a-SiO2 (4.1 OH/nm²), C atom (in C2H6Al; bonded to 3 H and Al; one of 2 alike) of reacted AlHMe2 (split into C2H6Al (on O) and H (on Si)), coverage = 0.69/nm2 by r²SCAN on r²SCAN+rVV10 geometries (remark: one small patch, and a learned potential made the glass; the surface is metastable, as it has a lower form; other products may be lower) => Bader charge of C (ground state) -0.63 e, Bader charge of C (with the core hole, counting its charge) -1.37 e, adsorbate's gain of Bader electrons with the core hole (which overstates the charge transfer) 0.10, range of the initial-state C 1s shifts over the like atoms (highest less lowest) 0.13 eV